First-principles data

Task: estimate the PET-OMat-S (machine-learned potential) result for PtCoB2 in P2_1/m.
Answer: volume 9.4 Å³ per atom

Q: What does PBE+U give for Re6Pb2MnO18 in R-3m?
A: The volume is 13.6 Å³ per atom.